According to LAK, SnGeSi4O12 [C2, no. 5] (remark: doubtful: it includes the strain energy of another functional's geometry) has a ΔE_mix vs. C2 SnSi2O6 and C2 GeSi2O6 of 3.110 meV atom⁻¹.